First-principles data

formula, space group, method, remark, result, observed
Sc₂Ba₂O₅, C2/m, PBEsol, without LO-TO splitting, top optical phonon 606 cm-1, -
ordered TaSi₀.₅Ge₁.₅, C2, WC, -, density of states within about 0.2 eV of the Fermi level 0.302 states/eV per atom, -
Sn₂Pd₂SeS₅, Cm, HSE06, doubtful: it includes the strain energy of another functional's geometry, energy of mixing from PdSnSe3 and PdSnS3 in the C2/m structure -2.330 meV/atom, -
PbIn₂F₄, I4/mmm, r2SCAN+rVV10, without LO-TO splitting, top optical phonon 338 cm-1, -
PbLi₂GeSe₂S₂, Fmm2, r2SCAN, -, lowest optical phonon at the zone centre (negative if imaginary) -45.02 cm⁻¹, -
ScYO₃, Imma, HSE06, -, calculated band gap 5.22 eV, "ScYO3 (phase not stated): band gap = 5.8 eV (film, co-sputtered on Ge)"
SrBaLi₂As₂, P3̄m1, SevenNet-l3i5 (machine-learned potential), -, bulk modulus 36 GPa, -
V2TaNbC4, P2/m, HSE06, -, density of states within about 0.2 eV of the Fermi level 0.301 states/eV per atom, -